Calculated properties

## Hf2CN [Pmmn], (010) surface, 9.1 Å film
DFT (PBEsol) results
surface energy: 1.81 J/m²

## In2PAs [R3m], (11-20) surface, 8.6 Å film
SevenNet-l3i5+D3(BJ) (machine-learned potential) results
surface energy: 0.70 J/m²

## Ga$_3$SbAs$_2$ [P3m1], (11-20) slab, 10.4 Å thick film
DFT-LDA results
remark: doubtful: it includes the strain energy of another functional's geometry
surface energy: 0.67 J/m²

## AgCuAl2 [Imm2], (100) surface, 5.8 Å film
PW91 results
surface energy: 1.01 J/m²

## MoTiSi$_4$ [P2/c], (001) slab, 11.8 Å thick film
DFT (r2SCAN) results
remark: doubtful: it includes the strain energy of another functional's geometry
surface energy: 1.84 J/m²

## Pd$_2$CaGe$_2$ [I4/mmm], (100) slab, 4.3 Å thick film
DFT-LDA results
remark: doubtful: it includes the strain energy of another functional's geometry
surface energy: 1.17 J/m²

## Sn$_2$PbBaO$_6$ [I-42m], (100) slab, 8.8 Å thick film
PET-OMat-S (machine-learned potential) results
surface energy: 0.91 J/m²

## CuNiTi [I4mm], (110) slab, 4.3 Å thick film
EAM (force field) results
surface energy: 1.62 J/m²

## InAl2As3 [Imm2], (010) surface, 6.2 Å film
PET-OMat-S (machine-learned potential) results
surface energy: 0.70 J/m²

## TiBrCl [P4/nmm], (100) slab, 6.9 Å thick film
SevenNet-l3i5 (machine-learned potential) results
surface energy: -0.07 J/m²

## TiGeO4 [Cmmm], (010) surface, 16.3 Å film
revPBE results
remark: doubtful: it includes the strain energy of another functional's geometry
surface energy: 0.68 J/m²

## NbTiN$_2$ [P-6m2], (11-20) slab, 8.8 Å thick film
DFT (PBE) results
remark: doubtful: the run may have ended in a false, metastable or unconverged electronic or spin state
surface energy: 2.51 J/m²

## orthorhombic BaH$_2$, (100) slab, 9.9 Å thick film
MACE-MPA-0 (machine-learned potential) results
surface energy: 0.44 J/m²

## SnTiS$_4$ [Imma], (110) slab, 10.0 Å thick film
DFT-LDA results
surface energy: 0.45 J/m²

## face-centered cubic Sn, (110) slab, 5.1 Å thick film
DFT (PBE) results
surface energy: 0.31 J/m²
expt.: Sn (I41/amd): mean surface energy 0.673 J/m² (at melting point, in vacuum, zero creep)

## AlAg [R-3m], (10-10) slab, 5.1 Å thick film
DFT (PBEsol) results
surface energy: 0.95 J/m²

## W3SiGe5 [Fmm2], (010) surface, 7.1 Å film
MACE-MPA-0 (machine-learned potential) results
surface energy: 1.24 J/m²

## InGa$_2$Sb$_2$Bi [P3m1], (11-20) slab, 6.7 Å thick film
PET-OMAD-S (machine-learned potential) results
surface energy: 0.42 J/m²

## AlGa$_2$In$_2$As$_5$ [Cm], (010) slab, 8.2 Å thick film
PET-OMat-S (machine-learned potential) results
surface energy: 0.51 J/m²

## NiPtTi$_2$Si$_2$ [P2$_1$/m], (010) slab, 7.4 Å thick film
DFT (PBE) results
remark: doubtful: it includes the strain energy of another functional's geometry
surface energy: 2.42 J/m²

## PtCoO2 [R-3m], (11-20) surface, 8.4 Å film
LDA+U results
remark: doubtful: it includes the strain energy of another functional's geometry
surface energy: 2.32 J/m²

## GaInSb$_2$ [Pmn2$_1$], (100) slab, 6.7 Å thick film
PET-OMat-S (machine-learned potential) results
surface energy: 0.35 J/m²

## cubic ZnS, (110) slab, 11.6 Å thick film
DFT-LDA results
remark: doubtful: it includes the strain energy of another functional's geometry
surface energy: 0.64 J/m²

## C11b NbSi$_2$, (001) slab, 12.3 Å thick film
DFT (PBEsol) results
surface energy: 1.97 J/m²

## B1 AlN, (110) slab, 5.7 Å thick film
DFT (PBE) results
surface energy: 3.17 J/m²

## SnSeS [Imma], (110) slab, 8.1 Å thick film
PBE+D3(BJ) results
remark: doubtful: it includes the strain energy of another functional's geometry
surface energy: 0.45 J/m²

## Ga$_2$Te$_3$ [Cc], (010) slab, 12.9 Å thick film
PBEsol+D3 results
remark: doubtful: it includes the strain energy of another functional's geometry
surface energy: 0.45 J/m²

## Heusler-type Mn$_3$Si, (110) slab, 6.0 Å thick film
PET-OMat-S (machine-learned potential) results
surface energy: 2.29 J/m²

## SiWN$_2$ [P3m1], (11-20) slab, 8.7 Å thick film
DFT (PBE) results
surface energy: 1.75 J/m²

## Sr2PbO4-type SnCd$_2$O$_4$, (010) slab, 5.0 Å thick film
DFT (PBEsol) results
surface energy: 0.94 J/m²

## NaCl-type LiI, (110) slab, 8.4 Å thick film
PET-MAD-S 1.6+D3(BJ) (machine-learned potential) results
surface energy: 0.31 J/m²

## Ga2SeS [Pmn21], (100) surface, 5.6 Å film
DFT (PBEsol) results
surface energy: 0.68 J/m²